Calculations on the (010) surface of orthorhombic Ta₃V₂Mo₃ in Immm (thickness t = 11.2 Å) with vdW-DF3-opt1 (remark: doubtful: it includes the strain energy of another functional's geometry) yield a surface energy of 2.9 J/m².
With DFT-PBEsol, we obtain for the (010) surface of orthorhombic TiSn₂ in Fddd (thickness t = 4.8 Å) a surface energy of 1.0 J/m².
With DFT-r2SCAN, we obtain for the (11-20) surface of TiTaC in P3m1 (7.6 Å film) a surface energy of 3.2 J/m².
Calculations on the (101) surface of tetragonal Zr₄AlAs in P4/mcc (thickness t = 4.2 Å) with HISS (remark: doubtful: it includes the strain energy of another functional's geometry) yield a surface energy of 1.9 J/m².